Computed values

Compound & Symmetry & Case & Functional & Minimum Ce–O interatomic distance in charge state +1 [Å] & Δr(Ce) from the lattice site, q = +1 [Å] \\
\hline
ordered Mg0.5Zn0.5O & Pmc2_1, No. 26 & substitutional cerium impurity at the zinc site, ordered alloy & r2SCAN & 2.22 & 0.09 \\